First-principles data

compound & symmetry & case & method & remark & result \\
\hline
tetragonal Fe7Co & I4/mmm, no. 139 & - & PBEsol+SOC & - & density of states within about 0.2 eV of the Fermi energy 0.782 states/eV per atom; largest local magnetic moment (spin contribution) 2.459 μ_B; maximum magnitude of the site-projected orbital moment 0.077 μ_B \\
Mg2YAs2 & - & (11-20) surface slab, ~11 Å thick, indexed on the ordered crystal's axes, outermost Mg replaced by Cd & HSE06 & - & density of states within about 0.2 eV of the Fermi energy 0.246 states/eV per atom \\
trigonal CdSb2 & P-3m1, no. 164 & - & LDA & - & density of states within about 0.2 eV of the Fermi energy 0.427 states/eV per atom \\
monoclinic Pd5Au & C2/m, no. 12 & - & HSE12 & - & density of states within about 0.2 eV of the Fermi energy 1.067 states/eV per atom \\
tetragonal CaAuBi2 & I4/mmm, no. 139 & (100) surface, 9.4 Å thick film & PBEsol & - & density of states within about 0.2 eV of the Fermi energy 0.508 states/eV per atom \\
cubic CuSn2 & Fm-3m, no. 225 & (111) surface, 11.1 Å thick film & PBEsol & doubtful & density of states within about 0.2 eV of the Fermi energy 0.491 states/eV per atom \\
CoPt2Ni4 & - & (100) surface slab, ~8 Å thick, indexed on the ordered crystal's axes, outermost Pt replaced by Au & HSE06 & - & density of states within about 0.2 eV of the Fermi energy 0.306 states/eV per atom; spin polarization near EF -27.24 %; largest local magnetic moment (spin contribution) 2.322 μ_B \\
Hf3AuCu2Zn3 & P-62m & (10-10) surface, 12.0 Å film & r2SCAN & - & density of states within about 0.2 eV of the Fermi energy 0.767 states/eV per atom \\
tetragonal SrRh2Al2 & P4/nmm, no. 129 & (100) surface, 6.5 Å thick film & LDA & - & density of states within about 0.2 eV of the Fermi energy 0.491 states/eV per atom \\
monoclinic TaAu5 & C2/m, no. 12 & (100) surface, 11.9 Å thick film & LDA & - & density of states within about 0.2 eV of the Fermi energy 0.417 states/eV per atom \\
hexagonal RuPt & P-6m2, no. 187 & - & HSE06 & - & density of states within about 0.2 eV of the Fermi energy 0.915 states/eV per atom; average band velocity magnitude at EF 4.909 10⁵ m/s \\
tetragonal TiNi4Al5 & P4/mmm, no. 123 & (110) surface, 6.0 Å thick film & HSE06 & - & density of states within about 0.2 eV of the Fermi energy 0.431 states/eV per atom \\